compound; system; method; remark; 298 K reaction enthalpy [eV]
the reaction Ru(dmpd)2(g) + 7 N2H4(g) → Ru(s) + 14 HCN(g) + 18 H2(g); dmpd: 2,4-dimethylpentadienyl; ωB97M(2) with measured sublimation enthalpies; the same calculation in ωB97M-V missed its lab check; 11.72
the reaction MoF6(g) + 3 HCHO(g) → Mo(s) + 3 CO(g) + 6 HF(g); -; ωB97M(2) with measured sublimation enthalpies; the same calculation in ωB97M-V missed its lab check; -0.22